RPA+ on r²SCAN's orbitals predicts that molybdenum diffusing interstitially in zincblende gallium monophosphide (q = 0) (remark: If the spin changes on the way, to 4 unpaired electrons, the barrier in r2SCAN could be as low as 1.72 eV; If the spin changes on the way, to 4 unpaired electrons, the barrier in HSE06 could be as low as 1.74 eV; If the spin changes on the way, to 2 unpaired electrons, the barrier in r2SCAN in the smaller cell could be as low as 2.10 eV) has a migration barrier (in all three dimensions) of 2.43 eV.

DFT-HSE06 gives chromium diffusing interstitially in zincblende boron nitride (q = +2, unpaired electrons: 2) (remark: this method missed its lab check) a migration barrier (in all three dimensions) of 2.34 eV.

CCSD(T) embedded in RPA+ gives Ni migration by the interstitial mechanism in ZnS (zinc-blende, charge 0) (remark: this method missed its lab check) a migration barrier (in all three dimensions) of 0.81 eV.

DFT-r2SCAN predicts that oxygen diffusing interstitially in wurtzite aluminium nitride (q = 0) (remark: this method missed its lab check) has a migration barrier (in all three dimensions) of 1.76 eV.

DFT-HSE06 predicts that diffusion of the Al$_\text{Si}$-V$_\text{Si}$ complex in 3C-carborundum in F-43m (q = -2, unpaired electrons: 3) (remark: The lowest form has the vacancy as far from the guest as the definition allows, so they may repel, and be kept together only by the definition; If the spin changes on the way, to 1 unpaired electrons, the barrier in r2SCAN could be as low as 3.68 eV; If the spin changes on the way, to 1 unpaired electrons, the barrier in HSE06 could be as low as 3.61 eV) has a migration barrier (in all three dimensions) of 3.87 eV and a top of the highest hop in which the guest moves of 2.79 eV.

RPA+ on r²SCAN's orbitals predicts that vanadium diffusing interstitially in zincblende aluminium arsenide (q = +2, unpaired electrons: 3) has a migration barrier (in all three dimensions) of 1.79 eV.

r²SCAN on a learned potential's paths gives vacancy-mediated oxygen self-diffusion in Rh2O3(II)-type diindium trioxide (ion charge: -2, path: the easiest) a migration barrier of 0.83 eV.

DFT-r2SCAN predicts that bromine diffusing interstitially in zircon-type hafnium(IV) silicate in I4$_1$/amd (q = +1) has a migration barrier (along [0 0 1]) of 0.30 eV and a upper bound on the migration barrier (in all three dimensions) of 0.96 eV.

DFT-HSE06 predicts that iron diffusing interstitially in wurtzite gallium mononitride (q = +2, unpaired electrons: 4) (remark: this method missed its lab check) has a migration barrier (within the (0 0 1) plane) of 0.98 eV.

RPA+ on r²SCAN's orbitals predicts that vacancy-mediated oxygen self-diffusion in polar orthorhombic hafnium(IV) oxide (q = +2) (remark: not checked against measurements) has a migration barrier (one hop, over the second shortest distance, 2.54 Å) of 0.53 eV.

DFT-HSE06 gives sodium diffusing interstitially in θ-aluminum(III) oxide (q = +1) (remark: this method missed its lab check) a migration barrier (along [0 1 0]) of 0.34 eV.

DFT-HSE06 predicts that copper diffusing interstitially in monoclinic zirconium(IV) oxide (q = +1) (remark: this method missed its lab check) has a migration barrier (within the (1 0 0) plane) of 1.68 eV.

DFT-r2SCAN predicts that diffusion of the C$_\text{N}$-V$_\text{N}$ complex in orthorhombic disilicon dinitride oxide (q = 0) (remark: this method missed its lab check) has a migration barrier (along [0 0 1]) of 5.32 eV.